First-principles data

We ran PBEsol on HSE06 geometries on the point defect Nb_i in Si (charge 0, spin 1/2, about C3v symmetry, nucleus: Nb with 10 Si at 2.45 to 2.81 Å, part of the defect and with the most spin) (remark: transition-metal guests' couplings missed their lab check; sensitive to the k-mesh; the orbital term is left out, and may be large) and found that its dipolar ⁹³Nb hyperfine coupling T (A∥ = A_iso + 2T) is 16.9 MHz.